Calculated properties

[r2SCAN with HSE06 band edges] ferroelectric strontium bismuth tantalate, Ga substitutional on Sr (GaSr) (remark: the host's gap is unsure; this method missed its lab check): trap level Et − Ev (+/-) = 3.07 eV, trap depth Ec − Et (+/-) = 0.69 eV
[r2SCAN+rVV10 with HSE06 band edges + a hydrogenic model with r2SCAN's band mass] BiSbTe₃ (P2/m), interstitial Cu atom (Cuᵢ), ordered alloy (remark: an unsure finite-size correction; a lower state may be missing; spin-orbit coupling matters here, and is left out; less sure for a partly filled d or f shell; this method missed its lab check): trap level Et − Ev (+/0) = 0.60 eV, donor ionization energy (+/0) = 0.00 eV
[DD-RSH-CAM] wurtzite beryllium oxide (P6₃mc), interstitial Cr atom (Crᵢ) (remark: a lower state may be missing; less sure for a partly filled d or f shell; the host's gap may be too wide; the guest may have taken a host atom's site; this method missed its lab check): trap level Et − Ev (+/-) = 8.06 eV, trap depth Ec − Et (+/-) = 3.60 eV, trap level Et − Ev (-/3-) = 10.15 eV, trap depth Ec − Et (-/3-) = 1.51 eV
[HISS] gallium phosphide, Ir substitutional on Ga (IrGa), net magnetization 0 μB (q = 0), 1 μB (q = -1), metastable geometry for q = -1 (remark: the spin is unsure; this method missed its lab check): acceptor ionization energy (0/-) = 1.40 eV, trap depth Ec − Et (0/-) = 1.15 eV
[HSE06 hybrid DFT] hafnium silicate (I4₁/amd), Cd substitutional on Si (CdSi) (remark: the host's gap may be too narrow): trap level Et − Ev (2+/+) = 0.87 eV, trap depth Ec − Et (2+/+) = 6.37 eV, trap level Et − Ev (+/-) = 2.06 eV, trap depth Ec − Et (+/-) = 5.18 eV, trap level Et − Ev (-/2-) = 2.10 eV, trap depth Ec − Et (-/2-) = 5.15 eV
[DD-RSH-CAM] MgZn7Se8 (F-43m), Si on Se's site, an ordered alloy, on the 16e site with 4 Zn neighbours at a mean 2.47 Å: trap level Et − Ev (4+/2+) = 0.73 eV, trap depth Ec − Et (4+/2+) = 2.47 eV, trap level Et − Ev (2+/0) = 1.11 eV, trap depth Ec − Et (2+/0) = 2.09 eV, acceptor ionization energy (0/-) = 1.65 eV, trap depth Ec − Et (0/-) = 1.55 eV
[HISS] cadmium telluride, interstitial H atom (Hᵢ), total spin moment of 1 μB in the 0 charge state and 0 μB in the -1 charge state (remark: one charge is never the lowest (negative U); this method missed its lab check): acceptor ionization energy (0/-) = 1.03 eV, trap depth Ec − Et (0/-) = 0.81 eV
[DD-r2SCAN] monoclinic HfO2 (P21/c), Sc on Hf's site next to a vacancy of O, on the O site with 3 Hf neighbours at a mean 2.08 Å, net spin 1 μB at charge 0 and 0 μB at charge -1, in a metastable form at charge -1: acceptor ionization energy (0/-) = 5.11 eV, trap depth Ec − Et (0/-) = 1.47 eV